Simulation summary

r2SCAN+D3 predicts that amorphous As27Sb16Ge8Te40.2Se8.8 (remark: a learned potential made the glass) has a formation energy of 0.0314 eV/atom.
DFT-r2SCAN predicts that a-Si₂₃Y₁₂.₄O₆₄.₆ (remark: a learned potential made the glass) has a formation energy of -3.203 eV/atom.
DFT-r2SCAN gives a-Mg₂₆.₈Al₁₄.₃Si₃.₆O₅₅.₄ (remark: a learned potential made the glass) a formation energy of -2.926 eV/atom.
r2SCAN+D3 predicts that a-GeAsTeSe (atomic ratio Ge:As:Te:Se = 18:27:12.1:42.9) (remark: a learned potential made the glass) has a formation energy of -0.0488 eV/atom.